Compound  Space group  Theory  Remark  Magnetic moment per atom [μ_B/atom]
YTi4N5 (yttrium titanium nitride)  Immm  DFT (r2SCAN)  -  0.00
Au3Sn  I4/mmm  DFT (r2SCAN)  -  0.00
Sr23Hf4OsO32 (strontium hafnium osmium oxide)  Cmmm  DFT (r2SCAN)  -  0.07
D0a NbNi3  -  r2SCAN+rVV10  -  0.00
intermetallic Sr2CuAl7  P4mm  r2SCAN+rVV10  -  0.00
Ba3SrN2F2  Cm  hybrid DFT (HSE06)  -  0.00
Cu8TiSn3S12 (copper titanium tin sulfide)  P1  B3LYP  -  0.00
Y11TaF36  C2  DFT (r2SCAN)  the magnetic order is undecided  0.04
Li2Mn(CO3)2  Fdd2  hybrid DFT (HSE06)  -  0.00
Al32SbN31  P-43m  DFT (r2SCAN)  -  0.00
intermetallic Sc5Sn2Bi2  Cmce  r2SCAN+rVV10  -  0.12
In16SnGe7Te32  I-4  HSEsol  -  0.00
barium trimolybdate  P2_1/c  hybrid DFT (HSE06)  -  0.00
Bi2GeTe4  R3m  HSE06+D3  -  0.00
intermetallic MgZr63  Im-3m  DFT (PBEsol)  -  0.00
Hf3Ge2  P4/mbm  DFT (PBEsol)  -  0.00
Ba2Ir3O8 (barium iridium oxide)  R-3m  DFT (r2SCAN)  the magnetic order is undecided  0.00
bismuth magnesium titanate  P2_1/c  r2SCAN+rVV10  -  0.00
GaAlTe2 (gallium aluminum telluride)  P-6m2  hybrid DFT (HSE06)  -  0.00
Ca2GeO4  I41/acd  DFT (r2SCAN)  -  0.00
intermetallic Zr6Co23  Fm-3m  r2SCAN+rVV10  -  1.14
RbAgHfTe3 (rubidium silver hafnium telluride)  P2_1/m  r2SCAN+rVV10  -  0.00
CdAl5  P6/mmm  r2SCAN+rVV10  -  0.00
Li2Co3NbO8 (lithium cobalt niobium oxide)  P6_3mc  r2SCAN+rVV10  -  0.00
KPrTiO4  P-421m  DFT (r2SCAN)  4f moments left out  0.00
ReBe16Sn15As32 (rhenium beryllium tin arsenide)  P-4  r2SCANh  the magnetic order is undecided  0.02
o-MAX TiMo2AlC2  -  DFT (PBEsol)  -  0.00
intermetallic Ag5Ga  C2/m  r2SCAN+rVV10  -  0.00
intermetallic VFeCo4Ga2  R-3m  DFT (r2SCAN)  the magnetic order is undecided  0.00
Zr2PbC MAX phase  -  DFT (r2SCAN)  -  0.00
FeGeSi30  P1  DFT (r2SCAN)  -  0.00
intermetallic LaZrRh  P4/nmm  r2SCAN+rVV10  -  0.00